Computed values

We ran r²SCAN on an In atom (neighbours O at 2.07, 2.12, 2.16, 2.26 and 2.40 Å; nearest metal Ga at 2.85 Å; 2.25 Å from the defect) at an O vacancy (charge +1; the missing O was bonded to 1 In and 2 Ga; nearest metals Ga at 1.8 Å, In at 2.3 Å, Ga at 3.0 Å, Zn at 3.1 Å and Ga at 3.4 Å) in a-In–Ga–Zn–O with cation ratio In:Ga:Zn = 1:1:2 (remark: not checked against measurements; a learned potential made the glass; it may ionize in a larger cell; this method's Ga and In couplings were 30 to 70% too small in two measured radicals; the isotropic part lacks core polarization; this form is never the stable one in HSE06) and found that its ¹¹⁵In hyperfine tensor average (A$_{xx}$ + A$_{yy}$ + A$_{zz}$)/3 is 1051 MHz, its ¹¹⁵In HFCC (smallest-magnitude principal component) is 1017 MHz, its middle eigenvalue of the In-115 hyperfine matrix (ordered by magnitude) is 1021 MHz and its principal ¹¹⁵In hyperfine coupling constant of greatest magnitude is 1115 MHz. We ran r2SCAN-D4//ωB97X-D3(BJ) on the reaction YH$_{2}$(NH$_{2}$)(g) + e⁻ → YH(NH$_{2}$)⁺(g) + H⁻(g) + e⁻ (remark: not checked against measurements) and found that its thermodynamic energy threshold E$_{thr}$ at 0 K is 8.02 eV. We ran rev-vdW-DF2 on Co/Si-terminated CoSi(100) bearing a Me-amd adlayer (1.56 nm² cell, Me-amd: N,N'-dimethylacetamidinate) (remark: not checked against measurements) and found that its adsorbate formation energy, averaged over all adsorbates at 0.6/nm², with respect to CH$_{4}$(g), NH$_{3}$(g) and H$_{2}$(g) is 2.39 eV, its adsorbate formation energy, averaged over all adsorbates at 1.3/nm², with respect to CH$_{4}$(g), NH$_{3}$(g) and H$_{2}$(g) is 2.41 eV, its adsorbate formation energy, averaged over all adsorbates at 1.9/nm², with respect to CH$_{4}$(g), NH$_{3}$(g) and H$_{2}$(g) is 2.44 eV, its adsorbate formation energy, averaged over all adsorbates at 2.6/nm², with respect to CH$_{4}$(g), NH$_{3}$(g) and H$_{2}$(g) is 2.46 eV, its adsorbate formation energy, averaged over all adsorbates at 3.2/nm², with respect to CH$_{4}$(g), NH$_{3}$(g) and H$_{2}$(g) is 2.73 eV and its adsorbate formation energy, averaged over all adsorbates at 3.8/nm², with respect to CH$_{4}$(g), NH$_{3}$(g) and H$_{2}$(g) is 2.88 eV. We ran HSE06 (relaxed in HSE06) + transition-state theory with r2SCAN prefactors on V_O defect in amorphous In-Ga-Zn oxide, In/Ga/Zn = 5/1/3 (168-atom cell, configuration 3) (remark: a learned potential made the glass; not checked against measurements) and found that its log10(D [cm²/s]) (q = +2, T = 100 °C) is -21.8, its log10(D [cm²/s]) (q = +2, T = 200 °C) is -17.3, its log10(D [cm²/s]) (q = +2, T = 300 °C) is -14.3 and its log10(D [cm²/s]) (q = +2, T = 400 °C) is -12.3. When a H interstitial defect ($\mathrm{H_{i}}$) in zinc-blende SiGe (an ordered alloy, charge -1, atom: Ge with 4 Si at 2.42 to 2.63 Å, 4.2 Å from the defect) is calculated with PBEsol ΔSCF on r2SCAN geometries (remark: such values missed their lab check; one k-point can split like atoms by about 0.3 eV), the Ge 2p core-electron binding energy shift (ΔCEBE) relative to the pristine lattice is -0.67 eV. We ran PBEsol ΔSCF on r2SCAN+rVV10 geometries on a B atom (bonded to 3 Cl, and to O of the surface) of intact adsorbed BCl3 on Si(100)-(2×1), with one OH and one H on each dimer, and every OH on the same side of the row (coverage 0.85 per nm²) (remark: not checked against measurements; at best metastable, as a reacted form is lower) and found that its B 1s binding energy shift relative to B bonded to 3 Cl in gas-phase BCl$_{3}$ is -2.37 eV. When the gas-phase reaction InH2(NEtMe) → InH3 + MeN=CHMe is calculated with transition-state theory on CCSD(T)//PBE0-D3(BJ) (remark: not checked against measurements), the common logarithm of the unimolecular rate coefficient in the high-pressure limit (s⁻¹), 200 °C is -1.5, the common logarithm of the unimolecular rate coefficient in the high-pressure limit (s⁻¹), 300 °C is 1.2 and the common logarithm of the unimolecular rate coefficient in the high-pressure limit (s⁻¹), 400 °C is 3.0. We ran r²SCAN on an O atom (bonded to 3 In; to 3 In and 1 Zn without the defect; 2.12 Å from the defect) at an O vacancy (charge +2; the missing O was bonded to 4 In; nearest metals In at 1.8 Å, In at 2.3 Å, In at 2.7 Å, In at 2.7 Å and In at 3.4 Å) in amorphous indium zinc oxide with an atomic In:Zn ratio of 1:1 (remark: such values missed their lab check; a learned potential made the glass; the structure isn't a minimum in HSE06; includes a lasting rearrangement of the glass) and found that its NQCC C_Q for ¹⁷O is -1.88 MHz and its electric field gradient asymmetry parameter is 0.84. When gaseous TeCl(NCO)⁺ (doublet, cation of: chloro(isocyanato)tellurium) is calculated with ωB97X-D3(BJ), the zero-point energy correction is 0.398 eV, the harmonic frequency of the softest vibrational mode is 68 cm⁻¹ and the highest normal-mode frequency (harmonic) is 2356 cm⁻¹. When the MoI$_{4}$/Si$_{2}$H$_{6}$ thermal ALD process for Mo on Mo(110) (doses: 10 Pa for 2 s then 100 Pa for 10 s, with 5 s purges) is calculated with a mean-field microkinetic model on r2SCAN+rVV10//rev-vdW-DF2 (worse than guessing on published processes) (remark: this model missed its lab check; self-limited growth, with solid Mo3Si favoured), the net Mo loading per cycle at T = 400 °C is 12 atoms/nm². We ran r2SCAN+rVV10 on an N atom (bonded to N, and to Rh of the surface) of intact adsorbed N2 on clean Rh(111) surface (surface coverage 1.01 nm⁻²) and found that its internuclear distance of the nitrogen-nitrogen bond is 1.11 Å, its length of the N-Rh bond to the substrate is 1.92 Å and its height h above the top non-H atom of the adsorbate-free slab is 2.1 Å. We ran ωB97M-V/SMD//B3LYP-D4 with 12 explicit outer waters on [FeCl$_{2}$(H$_{2}$O)$_{4}$] (solvent: water) (octahedral environment, total spin 2) and found that its combined IAO charge of all outer-sphere H2O molecules is 0.12 e.